Calculated properties

formula & system & functional & remark & Morse-estimated fundamental ν$_{01}$ [cm⁻¹] \\
\hline
α-cristobalite SiO$_2$(101) surface with 4.9 single silanol groups per nm² & band of the O-H stretch of hydrogen-bonded OH bonded to Si (one mode per cell) at the reacting site after the step Ta-O-H* + HfCl4 → Ta-O-HfCl3* + HCl (earlier: TaCl5 binds at O-H and loses Cl as HCl, then H2O replaces the grafted group's Cl with OH, releasing HCl (four times)), 1.6 nm² cell & r2SCAN+rVV10 & such values missed their lab check in r2SCAN+rVV10; the product may have lower forms; rough for a hydrogen-bonded group & 3248 \\